Computed values

According to rev-vdW-DF2//r²SCAN+rVV10, the reaction O-[C5H13O2Si]* + MoO2Cl2 → O-MoO2Cl* + [C5H13O2Si]Cl* at a full inhibitor layer of trimethoxy(propyl)silane (bound by Si(nPr)(OMe)3 + H* → SiC5H13O2* + CH4O; 2.5 per nm²), less one molecule per cell, on a-HfO$_{2}$ with a surface OH coverage of 6.7 per nm² (cell footprint 1.19 nm²) (remark: not checked against measurements; one patch of a glass that a learned potential made) has a transition-state energy referenced to the reactants at infinite separation of 0.16 eV, a barrier height measured from the adsorbed state of 1.43 eV and a reaction energy from the separated reactants to the adsorbed products of -0.66 eV.